Computed values

gaseous RuH(CO)2⁺, cation of: dicarbonylhydridoruthenium by ωB97M-V//ωB97X-D3(BJ) -> ground-state spin multiplicity 1
gaseous Co(SiH2Cl)Cl(CO)3 by ωB97M-V//ωB97X-D3(BJ) -> ground-state spin multiplicity 2